First-principles data

InGaZnO4 in a low-density amorphous state at 5.24 g/cm³, O atom (bonded to 2 In and 1 Zn at 1.99 to 2.09 Å), quenched structure 7, no defects by HSE06 on r2SCAN geometries (remark: such values missed their lab check; a learned potential made the glass) => ¹⁷O quadrupolar coupling constant C_Q 5.43 MHz